When Pb2SrTe2Se [Immm, No. 71] is calculated with r2SCAN, the vt (polycrystal) is 1.847 km/s and the θD from elastic constants is 189.0 K. We ran PBEsol on BAl4P4As [I-4] and found that its vt (polycrystal) is 4.387 km/s and its θD from elastic constants is 546.4 K. We ran PBEsol on LiSb3O4Br2 [Amm2] and found that its vt (polycrystal) is 2.232 km/s and its θD from elastic constants is 286.7 K. We ran PBEsol on RhCu5 intermetallic [P2/m, No. 10] and found that its vt (polycrystal) is 2.543 km/s, its θD from elastic constants is 373.8 K and its spin polarization near the Fermi level is -2.10 %. When Co2Cu7 intermetallic [P-31m, No. 162] is calculated with r2SCAN, the vt (polycrystal) is 2.581 km/s and the θD from elastic constants is 384.4 K. When Rb2LiAlH6 (rubidium lithium aluminum hydride) [Fm-3m, No. 225] is calculated with r2SCAN, the vt (polycrystal) is 2.703 km/s and the θD from elastic constants is 377.9 K. We ran SevenNet-l3i5+D3(BJ) (machine-learned potential) on AlCuSSe [Pc, No. 7] (P1 ordering, 50% unlike pairs) and found that its vt (polycrystal) is 2.526 km/s and its θD from elastic constants is 313.5 K. We ran r2SCAN on CrPt4AuP (chromium platinum gold phosphide) [P4/mmm, No. 123] and found that its vt (polycrystal) is 1.786 km/s and its θD from elastic constants is 241.2 K. When Cd3ZnTe2Se2 [Cm] (P1 order with 50% unlike pairs) is calculated with PET-OMAD-S (machine-learned potential), the vt (polycrystal) is 1.680 km/s and the θD from elastic constants is 182.0 K. When Rb2PdO2 [Immm] is calculated with PBEsol, the vt (polycrystal) is 2.092 km/s and the θD from elastic constants is 268.2 K. We ran r2SCAN on YScTl2Se4 (yttrium scandium thallium selenide) [P2/m, No. 10] and found that its vt (polycrystal) is 2.034 km/s and its θD from elastic constants is 222.3 K. When Nb3W4Mo intermetallic [I4/mmm, No. 139] (I4/mmm ordering, 50% unlike pairs) is calculated with PET-OMat-S (machine-learned potential), the vt (polycrystal) is 2.397 km/s and the θD from elastic constants is 313.3 K. When LaMgNO [Pca2_1, No. 29] is calculated with r2SCAN, the vt (polycrystal) is 2.877 km/s and the θD from elastic constants is 383.3 K. When Gd2Ni2In intermetallic [P4/mbm, No. 127] is calculated with r2SCAN, the vt (polycrystal) is 1.976 km/s and the θD from elastic constants is 241.8 K. When Co3Ga2Al intermetallic [I4/mmm, No. 139] (I4/mmm ordering, 67% unlike pairs) is calculated with SevenNet-0 (machine-learned potential), the vt (polycrystal) is 2.802 km/s and the θD from elastic constants is 411.3 K. When CdAg2SiSe2Te2 [Cm, No. 8] is calculated with PET-OMat-S (machine-learned potential), the vt (polycrystal) is 1.626 km/s and the θD from elastic constants is 176.4 K. When La4InGa3O12 [P-1] is calculated with PBEsol, the vt (polycrystal) is 3.151 km/s and the θD from elastic constants is 454.2 K. When Na2PdS2 (sodium palladium sulfide) [Cmc2_1, No. 36] is calculated with PBEsol, the vt (polycrystal) is 2.132 km/s and the θD from elastic constants is 263.3 K. When Mo2RuNiSi2 [F-43m] is calculated with MACE-MPA-0 (machine-learned potential), the vt (polycrystal) is 2.833 km/s and the θD from elastic constants is 380.3 K. When ErV2 intermetallic [P6/mmm, No. 191] is calculated with PBEsol, the vt (polycrystal) is 1.917 km/s and the θD from elastic constants is 249.5 K. When Hg3PI3 [Pm, No. 6] (lattice fixed to that of Hg3AsI3) is calculated with r2SCAN, the vt (polycrystal) is 1.004 km/s and the θD from elastic constants is 99.76 K. We ran PET-OMAD-S (machine-learned potential) on Hf3ZrRu4 intermetallic [Fmmm, No. 69] and found that its vt (polycrystal) is 2.691 km/s and its θD from elastic constants is 350.6 K. We ran r2SCAN on GaAlP2 (gallium aluminum phosphide) [C2/m, No. 12] and found that its vt (polycrystal) is 4.084 km/s and its θD from elastic constants is 490.8 K. When TiFeN (titanium iron nitride) [P4/nmm, No. 129] is calculated with PBEsol, the vt (polycrystal) is 4.728 km/s and the θD from elastic constants is 722.8 K.